Computed values

hexagonal Mg₂Rh (P6̄2m), (101̄0) surface, 6.5 Å thick film / GGA-PBEsol / electronic density of states near the Fermi level (within about 0.2 eV): 0.483 states/eV per atom